Computed values

With DFT-r2SCAN, we obtain for AlB2-type CrB2 (P6/mmm, #191) (strained +0.75% in shear between [1-100] and [11-20]) a calculated bandgap energy of 0.00 eV. In the lab, unstrained CrB2 (P6/mmm) shows a band gap of 0 eV (a metal, no gap).